First-principles data

Crystal	Symmetry	System	Method	Remark	Result
decomposition of surface-bound CHCHC to surface-bound CCHC and H on Rh(111) with 4.0 coadsorbed N atoms per nm²	-	surface cell area 1.01 nm²	harmonic transition-state theory on rev-vdW-DF2	this method missed its lab check on clean surfaces' barriers; the layer rearranges into a higher form than its reference, and a lower one may exist	log₁₀ of the forward rate constant kf (s⁻¹) at 200 °C 4.7; log₁₀ of the forward rate constant kf (s⁻¹) at 300 °C 6.2; log₁₀ of the forward rate constant kf (s⁻¹) at 400 °C 7.3; 300 °C reverse rate constant per site at unit coverages, log10(k/s⁻¹) 10.0
(110) surface of molybdenum with a 2×1 superstructure of oxygen in threefold hollows at half-monolayer coverage	-	surface Mo atom (bonded to O and 10 Mo, and to 2 C of the adsorbate; 0.9 Å below the adsorbate-free surface's top heavy atom) beside intact adsorbed CoCp(CO)2, adsorbed at a surface density of 0.89 × 10¹⁴ per cm²	RPBE ΔSCF on r2SCAN+rVV10 geometries	its lab check passed, but had no case like this	binding energy Eb of the molybdenum 3d5/2 level with respect to the Fermi energy after calibration to one experimental line 228.29 eV; Mo 3d5/2 chemical shift referenced to the substrate's own Mo 3d5/2 line 0.40 eV
β-gallia	C2/m	missing gallium atom, on Ga bonded to 4 O at 1.84 Å on average, magnetization 1 μB per cell at charge -2 and 0 μB per cell at charge -3, not the lowest-energy form at charge -3	DD-r2SCAN	one charge is never the lowest (negative U); an unsure charge correction; such values missed their lab check	vertical emission energy for recombination of a conduction band electron with the defect in charge state -2 0.95 eV; vertical photoionization energy for electron emission from charge state -3 3.67 eV
M-phase (P21/c) HfO2 (010) film with 6 layers of metal ions and vacuum on both sides	-	O adatoms bound as peroxide, 1 per 26 Å² on each surface	r2SCAN+rVV10	not checked against measurements	surface stress fxx (x along the 5.09 Å cell edge, tensile > 0) 0.62 N/m; surface stress ⊥ 5.09 Å cell edge (+ tensile, − compressive) 5.42 N/m; magnitude of the shear component of the surface stress along the 5.09 Å axis 0.16 N/m
wurtzite-type AlN with zinc substituted on 16.7% and tantalum on 8.33% of the cation sites	-	no applied stress, one SQS realization with cell contents Al36Zn8Ta4N48	r2SCAN+rVV10	-	average AIM (Bader) charge of Al 2.50 e; average AIM (Bader) charge of Zn 1.11 e; average AIM (Bader) charge of Ta 2.51 e; average AIM (Bader) charge of N -2.27 e
indium zinc oxide (amorphous, 1 In per 1 Zn)	-	O atom (bonded to 4 In; 2.67 Å from the defect) at an O vacancy holding two H (charge +2; as one H on metal and a hydroxyl; the missing O was bonded to 4 In; nearest metals In at 2.0 Å, In at 2.1 Å, In at 2.4 Å, In at 2.6 Å and In at 3.5 Å)	r2SCAN	not checked against measurements; a learned potential made the glass; without the cell's charged background, about 0.2 eV higher per unit of positive charge; with the core hole its sign may differ	O 1s XPS binding energy shift (initial-state approximation) referenced to the mean of all O sites in the defect-free film -0.15 eV; defect-induced initial-state shift in the O 1s binding energy of the same atom 0.50 eV
CdTe	F-43m	in tension along [100], other stresses relaxed	r2SCAN	-	volume change at 15% tensile strain 3.2 %; volume change at 17.5% tensile strain 3.9 %; volume change at 20% tensile strain 4.6 %; volume change at 22.5% tensile strain 5.5 %; volume change at 25% tensile strain 6.4 %; volume change at 27.5% tensile strain 7.4 %
amorphous ternary In-Zn-O oxide, In:Zn = 1:2 by atom count	-	-	HSE06	a learned potential made the glass	share of the highest filled state on In 1 %; share of the highest filled state on Zn 17 %; share of the highest filled state on O 82 %
W native oxide, modeled as a-WO3 with 4.1 OH/nm²	-	reaction O-H* + HfI4 → O-HfI3* + HI, 1.46 nm² supercell	rev-vdW-DF2//r2SCAN+rVV10	r2SCAN+rVV10 missed its lab check on barriers; one patch of a glass that a learned potential made	reaction barrier from the adsorbed state 0.59 eV; transition-state energy relative to the separated reactants -0.48 eV
gas-phase ligand exchange SiH3N(CH3)2 + Zn(C2H5)2 → SiH3CH2CH3 + Zn(N(CH3)2)(C2H5)	-	-	ωB97M-V//ωB97X-D3(BJ)	not checked against measurements	ΔH‡(298 K) relative to separated reactants on the singlet surface 64.3 kJ mol⁻¹
adsorbate-free W (110) facet	-	surface W atom (bonded to 10 W, and to C of the adsorbate; 0.1 Å above the adsorbate-free surface's top heavy atom) beside intact adsorbed MeCHO, adsorbed at a surface density of 0.88 × 10¹⁴ per cm²	PBEsol ΔSCF on r2SCAN+rVV10 geometries	its lab check passed, but had no case like this	binding energy Eb of the tungsten 4f7/2 level with respect to the Fermi energy after calibration to one experimental line 31.28 eV; W 4f7/2 chemical shift referenced to the substrate's own W 4f7/2 line -0.11 eV
polar Pca2₁ HfO2 with cation-site fractions of 12.5% Al and 12.5% Ta	-	stress-free, single Hf24Al4Ta4O64 special quasirandom structure, lowest-barrier path found without constraints for polarization reversal in 32 formula units	r2SCAN+rVV10	not checked against measurements; the path passes a structure below both polar states	barrier height for polarization switching 15.7 meV per formula unit
gaseous Ru(allyl)I	-	name: (allyl)iodoruthenium	PBE0-D3(BJ)//ωB97X-D3(BJ)	not checked against measurements; a ground state's spin is unsure	adiabatic IP 7.79 eV
gas-phase ion-pair formation e⁻ + Ru(C4H6) → Ru⁻ + 1,3-C4H6⁺ + e⁻	-	ligand: butadiene	ωB97M-V//ωB97X-D3(BJ)	not checked against measurements; unsure, as CCSD(T) disagrees; an atom's spin-orbit lowering may be too small	thermochemical threshold at 0 K 10.12 eV
gaseous LuI2	-	name: lutetium diiodide	B2GP-PLYP-D3(BJ)//ωB97X-D3(BJ)	not checked against measurements	vertical IE 6.84 eV; adiabatic IP 6.77 eV; electron affinity (adiabatic) 1.88 eV
H_i in the W(110)-electrode/amorphous HfO2/W(110)-electrode stack with 6.2 nm⁻² of excess O	-	1.2 Å from the outermost electrode layer at interface 1, areal density 8.8×10¹³ cm⁻²	r2SCAN	one site in one model; not checked against measurements	defect formation energy, EF set by the metal electrode, μ from the total energy of the H2 molecule -0.54 eV